Computed values

- RhSnTe (space group P21/c), (100) surface, 11.8 Å film: r2SCAN+rVV10 γ_surf 0.92 J m⁻²
- Hf3Ta4C7 (space group C2/m): HSE06 hybrid DFT D(E) averaged from about 0.4 eV below to about 0.4 eV above EF 0.194 states/eV per atom
- Cd2Pb2PAs3 (space group C2): r2SCAN meta-GGA bulk modulus B0 51 GPa
- Zr6MnSi2 (space group P-62m), Si-site Bi (Bi_Si), 25% Bi substitution: v2-sregTM D(E) averaged from about 0.4 eV below to about 0.4 eV above EF 1.065 states/eV per atom
- InGa2AlSb4 (space group I-42m), B substituting for Al, 1 in 5: DD-RSH-CAM calculated maximum bandgap in the neighbourhood of the Fermi energy 0.776 eV, calculated energy gap between occupied and unoccupied states 0.776 eV
- D022 TaPd3 (space group I4/mmm), Ta-site Rh (Rh_Ta), 1 of 9 replaced: r2SCAN meta-GGA cell parameter a 3.898 Å, c 7.963 Å, mean distance between the dopant and its 12 nearest neighbours 2.787 Å, lattice volume change on a per-atom basis -0.374 %
- Hf2WGa2 (space group P4/mbm), (100) surface, 6.9 Å film: r2SCAN meta-GGA mean nearest-neighbor separation 2.727 Å, extent of the slab's atomic coordinates along the surface normal 6.180 Å, minimum interatomic distance 2.662 Å
- CaTlBr3, In substituting for Ca in a sheet, 1 in 6: DFT (PBEsol) ionisation energy 4.63 eV
- YbNiAl (space group P31m): r2SCAN meta-GGA (remark: doubtful: it relaxed to a cell whose proportions differ from the given one's by over 8%) D(E) averaged from about 0.4 eV below to about 0.4 eV above EF 3.249 states/eV per atom
- Al3B5N5P3 (space group Cm), sheet, 2 layers thick: r2SCAN+D3(BJ) electron effective mass m* 0.62 mₑ
- Nb8N (space group P42/mnm), Nb-site Ti (Ti_Nb) (14-fold site), 1 of 32 replaced: HSE06 hybrid DFT D(E) averaged from about 0.4 eV below to about 0.4 eV above EF 0.723 states/eV per atom
- CdHg2SeTe2 (space group Cm), neutral native Cd interstitial (Cd_i), 36-site supercell: DFT (PBEsol) maximum host-atom displacement 0.153 Å
- CoNi3 (space group P4/mmm), (110)-oriented surface, film thickness 5.2 Å: DFT (PBEsol) γ_surf 2.76 J m⁻²
- RhPt2Bi4 (space group C2/m): HSE03 D(E) averaged from about 0.4 eV below to about 0.4 eV above EF 0.416 states/eV per atom
- Ti6ZnGa (space group P4/mmm), neutral Zn-on-Ti antisite (Zn_Ti) (next to 4 Ga and 8 Ti), 32-site supercell: HSE06 hybrid DFT D(E) averaged from about 0.4 eV below to about 0.4 eV above EF 0.740 states/eV per atom
- Hf2TiSnZn2N2 (space group Amm2): HSE06 hybrid DFT atomic volume 15.0 Å³/atom
- NiCu4 (space group I4/mmm), (101)-oriented surface, film thickness 9.9 Å: r2SCAN meta-GGA mean nearest-neighbor separation 2.452 Å, extent of the slab's atomic coordinates along the surface normal 9.259 Å, minimum interatomic distance 2.437 Å
- HfSn2SiO8 (space group I-4m2), Si-site Ga (Ga_Si), 1 of 4 replaced: r2SCAN+D3(BJ)-ATM net magnetic moment of the simulation cell (spin only) 1 Bohr magnetons, max. atomic spin moment ms 0.086 Bohr magnetons
- AgZn2GaSe4 (space group Pm), Ga-site Co (Co_Ga), 1 of 4 replaced: r2SCAN meta-GGA cell parameter a 6.737 Å, lattice parameter b 3.968 Å, c 7.103 Å, mean distance between the dopant and its 4 nearest neighbours 2.428 Å, lattice volume change on a per-atom basis -1.039 %
- KNiCl3 (space group C2/m): SevenNet-0 (machine-learned potential) (remark: doubtful: it relaxed to a cell whose proportions differ from the given one's by over 8%) formation enthalpy -1.15 eV atom⁻¹
- EuHBr (space group P4/nmm), Na substituting for Eu, 25% Na: LDA (VWN) net magnetic moment of the simulation cell (spin only) 20 Bohr magnetons, max. atomic spin moment ms 6.616 Bohr magnetons
- InSbSe2 (space group R-3m): HSE06 hybrid DFT calculated energy gap between occupied and unoccupied states 0.000 eV
- V2Fe3Al, (101) film, about 11 Å thick ({310} on the underlying cubic axes), with Ni for the outermost Fe: DFT (PBEsol) (remark: doubtful) mean nearest-neighbor separation 2.375 Å, vertical distance between the top and bottom atoms 9.751 Å, distance from a substituted site to the nearest host atom in the film 2.302 Å
- Cr2Rh3Zn (space group P4/mmm), (101)-oriented surface, film thickness 11.3 Å: r2SCAN meta-GGA (remark: doubtful) γ_surf 2.23 J m⁻²
- Y3Ag2Al (space group C2/m): r2SCAN meta-GGA calculated band-gap energy 0.00 eV
- IrCuZnGa (space group I-4m2), (100)-oriented surface, film thickness 3.8 Å: DFT (PBEsol) (remark: doubtful) E_vac − EF 4.34 eV
- cubic Mg2Ge, (110)-oriented surface, film thickness 13.5 Å: HISS calculated band-gap energy 0.94 eV [measured: bulk Mg2Ge (Fm-3m): band gap 0.57 eV]
- TaW2SnS8, neutral missing S atom (v_S) (next to 1 Ta and 2 W) in a sheet, 36-site supercell, all Δμ = 0 relative to the elemental phases: r2SCAN meta-GGA (remark: doubtful: it includes the strain energy of another functional's geometry) formation enthalpy 2.99 eV
- Nb8Pt, (110) film, thickness ≈ 14 Å: r2SCAN meta-GGA D(E) averaged from about 0.2 eV below to about 0.2 eV above EF 0.994 states/eV per atom
- ScTiHf2Pd12 (space group I4/mmm): r2SCAN meta-GGA mass per unit volume 11.57 g/cm³, mean nearest-neighbor separation 2.781 Å, cell parameter a 5.598 Å, c 15.82 Å, average distance between Sc and its 12 nearest neighbours 2.803 Å, average distance between Ti and its 12 nearest neighbours 2.783 Å
- Cd2SnPbAs2Sb2 (space group C2): r2SCAN meta-GGA mass per unit volume 6.048 g/cm³, mean nearest-neighbor separation 2.715 Å, cell parameter a 9.005 Å, lattice parameter b 12.72 Å, c 6.350 Å, β angle of the conventional unit cell 134.5 degrees
- Bi3S4 (space group R-3m), sheet, 2 layers thick: DFT-LDA D(E) averaged from about 0.2 eV below to about 0.2 eV above EF 0.316 states/eV per atom